DFT results

PBE gives the zinc blende ZnO(110) surface (6.5-Å-thick slab) an electron affinity (EA) of 4.65 eV. In the lab, ZnO (wurtzite, P63mc) shows an electron affinity of 4.35 eV. SCAN gives the Ga₂InAs₃(010) surface (space group Imm2, no. 44) (6.2-Å-thick slab) an electron affinity (EA) of 4.86 eV. HSE06 predicts that the B3 AlAs(110) surface (10.0-Å-thick slab) has an electron affinity (EA) of 4.30 eV. When AlAs (zincblende, F-43m) is measured, the electron affinity is 3.5 eV (298 K). rev-vdW-DF2 gives the Si₂CGe(110) surface (space group I-42d, no. 122) (3.5-Å-thick slab) an electron affinity (EA) of 4.39 eV. HSE06@PBE gives the β-NaS(11-20) surface (11.2-Å-thick slab) an electron affinity (EA) of 2.50 eV. r²SCAN predicts that the (100) surface of GeSiO4 (space group Cmmm) (15.3 Å film) has an electron affinity (EA) of 4.67 eV. HSE06@PBE gives the rh-In₂O₃(0001) surface (12.1-Å-thick slab) an electron affinity (EA) of 4.86 eV. As measured, In2O3 (Ia-3) has an electron affinity of 4.5 eV. PBE predicts that a sheet of BiSbSe3 (space group R3m) (1 layer) has an electron affinity (EA) of 4.90 eV. PBE+D3 predicts that an isolated sheet of GeSiP₂ has an electron affinity (EA) of 4.12 eV. PBEsol gives the (001) surface of ZrTiO4 (space group I41/a) (5.2 Å film) an electron affinity (EA) of 4.16 eV. LDA predicts that an isolated sheet of WSTe (space group P-3m1, no. 164) (2-layer) has an electron affinity (EA) of 3.42 eV. r²SCAN gives an isolated sheet of GaIn₃Se₃S (space group Pm, no. 6) (2-layer) (remark: doubtful) an electron affinity (EA) of 4.20 eV.